With rev-vdW-DF2, we obtain for the band of the O-H stretch of hydrogen-bonded OH bonded to Si (one mode per cell) at the reacting site before the step O-H* + O-HfI3* → (O)2HfI2* + HI (earlier: HfI4 binds at O-H and loses I as HI) on amorphous SiO$_2$ with 4.1 OH/nm² (1.5 nm² cell) (remark: such values missed their lab check in r2SCAN+rVV10; one small patch, and a learned potential made the glass) a harmonic frequency ω of 3379 cm-1.
With HSE06 at r2SCAN's lattice, we obtain for aluminum-site carbon in wurtzite AlN (charge 0, Cs symmetry, local vibrational mode: the 2nd highest of 3) a harmonic frequency ω of 1009 cm-1.
With PBEsol at r2SCAN's lattice, we obtain for interstitial hydrogen next to interstitial hydrogen in sphalerite ZnSe (charge 0, D2d symmetry, local vibrational mode: the highest of 3, mainly a stretch of H-H) a vibrational wavenumber in the harmonic approximation using a cell with 64 sites and a single k point of 3932 cm-1.
Calculations on aluminum-site carbon next to aluminum-site lanthanum in alpha-Al$_2$O$_3$ (R-3c) (charge 0, C1 symmetry, local vibrational mode: the highest of 3) with HSE06 at r2SCAN's lattice (remark: its lab check passed, but had no case like this) yield a harmonic frequency ω of 1345 cm-1.
Calculations on the band of the Ga-O stretch of O bonded to Ga and Mo (mixed with the Mo-O stretch of O bonded to Ga and Mo; one mode per cell) at the reacting site before the step O-MoO2Cl* + H2O → O-MoO2(OH)* + HCl (earlier: MoO2Cl2 binds at O-H and loses Cl as HCl) on amorphous InGaZnO$_4$ with 6.9 OH/nm² (1.2 nm² cell) with PBEsol (remark: such values missed their lab check in r2SCAN+rVV10; one small patch, and a learned potential made the glass; less sure, as it couples to atoms that were held) yield a harmonic frequency ω of 464 cm-1.
With rev-vdW-DF2, we obtain for the band of the Si-Si stretch of SiH2 bonded to C and Si (mixed with the motion of the slab's own bonds; one mode per cell) at the reacting site after the step SiH3CH3(g) → SiH2CH3* + H* (at the two atoms of one dimer (bare Si and bare Si)) on clean (001) surface of Si$_{0.5}$Ge$_{0.5}$, 2×1-reconstructed (2.5 nm² cell) (remark: the product may have lower forms) a harmonic frequency ω of 448 cm-1.
Calculations on a gain peak (mostly the antisymmetric stretch of H bonded to B and Ge) in the infrared difference spectrum (after less before, reacting groups only, field normal to the surface, 20 cm-1 line width) of the step B2H6(g) → BH3* + BH3(g) (at the two atoms of one dimer (bare Ge and bare Ge)) on Ge(001)-(2×1):H surface (termination intact outside the sites involved) (2.6 nm² cell) with r2SCAN+rVV10 (remark: the product may have lower forms) yield a harmonic frequency ω of 1377 cm-1.
With PBEsol at r2SCAN's lattice, we obtain for arsenic-site carbon next to interstitial hydrogen in CuAu-type In$_{0.5}$Ga$_{0.5}$As (In and Ga in alternate (001) planes (the real alloy is mostly random), charge 0, Cs symmetry, local vibrational mode: the highest of 6, mainly a stretch of C-H) (remark: the structure may be metastable in r2SCAN) a vibrational wavenumber in the harmonic approximation using a cell with 64 sites and a single k point of 2813 cm-1.
Calculations on the band of the Hf-O stretch of OH bonded to Hf (mixed with the torsion of OH bonded to Hf; one mode per cell) at the reacting site before the step O-H* + AlMe3 → O-AlMe2* + CH4 on hydroxylated m-HfO$_2$(-111) surface (OH coverage: 2.3 nm⁻² terminal, 2.3 nm⁻² bridging) (1.3 nm² cell) with r2SCAN+rVV10 (remark: such values missed their lab check in r2SCAN+rVV10) yield a harmonic frequency ω of 536 cm-1.
With rev-vdW-DF2, we obtain for the band of the antisymmetric Cu-N stretch of N bonded to two C and two Cu (mixed with the skeletal bend at N bonded to two C and two Cu; one mode per cell) at the reacting site after the step SiMe3(NMe2) → SiMe3* + NMe2* on pristine Cu(100) slab (1.0 nm² cell) (remark: such values missed their lab check in r2SCAN+rVV10; the product may have lower forms) a harmonic frequency ω of 380 cm-1.
With PBEsol, we obtain for the band of the symmetric C-H stretch of CH3 bonded to Si (3 modes per cell) at the reacting site after the step SiMe3(NMe2) → SiMe3* + NMe2* on bare InP(110) (1.5 nm² cell) (remark: the product may have lower forms) an intensity-weighted band center in the harmonic approximation of 2913 cm-1.
Calculations on the band of the Si-H stretch of SiH bonded to four Mo (one mode per cell) at the reacting site after the step SiH2* → SiH* + H* (earlier: SiH4 dissociates at its bond to H, then the fragment gives H to the face) on bare Mo(110) (1.1 nm² cell) with r2SCAN+rVV10 (remark: such values missed their lab check in r2SCAN+rVV10; the product may have lower forms) yield a harmonic frequency ω of 2156 cm-1, a fundamental frequency in the Morse oscillator model of 2074 cm-1 and a harmonic wavenumber ν̃ of the deuterated analogue (D instead of H) of 1553 cm-1.
With rev-vdW-DF2, we obtain for the band of the antisymmetric N-H stretch of hydrogen-bonded NH2 bonded to Si (one mode per cell) at the reacting site after the step N-H* + SiMe3(NMe2) → N-SiMe3* + HNMe2 on β-Si$_3$N$_4$(10-10) with surface densities of 4.5 nm⁻² for NH$_2$ and 4.5 nm⁻² for NH (1.3 nm² cell) (remark: such values missed their lab check in r2SCAN+rVV10; the product may have lower forms) a harmonic frequency ω of 3439 cm-1.
Calculations on nitrogen-site phosphorus next to interstitial nitrogen in wurtzite GaN (charge +1, C1 symmetry, local vibrational mode: the 2nd highest of 6 found about its light atoms) with r2SCAN (remark: may lie within the host's longitudinal optical band) yield a harmonic frequency ω of 763 cm-1 and a harmonic vibrational frequency with the defect's ¹⁴N replaced by ¹⁵N of 761 cm-1.
With r2SCAN+rVV10, we obtain for the band of the up-and-down vibration of H bonded to three Ir (one mode per cell) at the reacting site after the step SiHMe3 → SiMe3* + H* on pristine Ir(111) slab (1.0 nm² cell) (remark: such values missed their lab check in r2SCAN+rVV10; the product may have lower forms) a harmonic frequency ω of 1178 cm-1 and a harmonic wavenumber ν̃ of the deuterated analogue (D instead of H) of 834 cm-1.
Calculations on Al on Sn's site next to N on O's site in rutile SnO2 (P42/mnm) (charge +4, C1 symmetry, local vibrational mode: the 5th highest of 6 found about its light atoms) with r2SCAN (remark: its lab check passed, but had no case like this; the defect has a further local mode, which wasn't calculated; may lie within the host's longitudinal optical band) yield a harmonic frequency ω of 793 cm-1.
Calculations on the band of the umbrella of CH3 bonded to Si (one mode per cell) at the reacting site after the step SiH3CH3(g) → SiH3* + CH3* (at the two atoms of one dimer (bare Si and bare Si)) on otherwise H-covered Si(001)-2×1 (2.4 nm² cell) with r2SCAN+rVV10 (remark: the product may have lower forms) yield a harmonic frequency ω of 1256 cm-1 and a harmonic wavenumber ν̃ of the deuterated analogue (D instead of H) of 974 cm-1.
Calculations on a gain peak (mostly the C-C stretch of CH bonded to two C and Ru) in the infrared difference spectrum (after less before, reacting groups only, field normal to the surface, 20 cm-1 line width) of the step aniline → NHPh* + H* (aniline dissociates at a bond to H) on bare Ru(0001) (1.0 nm² cell) with r2SCAN+rVV10 (remark: such values missed their lab check in r2SCAN+rVV10; the product may have lower forms) yield a harmonic frequency ω of 1464 cm-1.
Calculations on magnesium-site sodium next to interstitial hydrogen in periclase (MgO) (charge 0, Cs symmetry, local vibrational mode: the 2nd highest of 3, a bend or wag of H across its bond to O) with PBEsol at r2SCAN's lattice yield a harmonic frequency ω of 1187 cm-1.
With PBEsol at r2SCAN's lattice, we obtain for Ga on As's site next to O on As's site in zinc-blende GaAs (F-43m) (charge +1, C1 symmetry, local vibrational mode: the highest of 2) (remark: the ground state's spin is unsure; the cell may be too small) a vibrational wavenumber in the harmonic approximation using a cell with 64 sites and a single k point of 438 cm-1.
Calculations on germanium at a substitutional site next to interstitial hydrogen in C (Fd-3m) (charge +1, C1 symmetry, local vibrational mode: the 2nd highest of 2) with RPBE at r2SCAN's lattice yield a vibrational wavenumber in the harmonic approximation using a cell with 96 sites and a single k point of 1757 cm-1.
Calculations on germanium-site yttrium next to interstitial hydrogen in α-quartz GeO$_2$ (P3$_1$21) (charge 0, C1 symmetry, local vibrational mode: the 4th highest of 4, mostly of atoms other than the defect's H, in a phonon gap) with r2SCAN (remark: its lab check passed, but had no case like this) yield a harmonic frequency ω of 381 cm-1, an ω$_{harm}$ (defect H → D) of 372 cm-1 and a ¹⁸O-labelled mode wavenumber in the harmonic approximation (label replacing one ¹⁶O at 0.98 Å from the H of the defect) of 367 cm-1.
With HSE06 at r2SCAN's lattice, we obtain for silicon-site boron next to a missing oxygen atom in HfSiO$_4$ (I4$_1$/amd) (charge +1, Cs symmetry, local vibrational mode: the highest of 3) (remark: its lab check passed, but had no case like this) a harmonic frequency ω of 1262 cm-1.
Calculations on a gain peak (mostly the antisymmetric C-H stretch of CH3 bonded to Si) in the infrared difference spectrum (after less before, reacting groups only, field normal to the surface, 20 cm-1 line width) of the step SiMe3(NMe2) → SiMe3* + NMe2* on pristine Ag(111) slab (1.2 nm² cell) with r2SCAN+rVV10 (remark: such values missed their lab check in r2SCAN+rVV10; the product may have lower forms) yield a harmonic frequency ω of 3060 cm-1.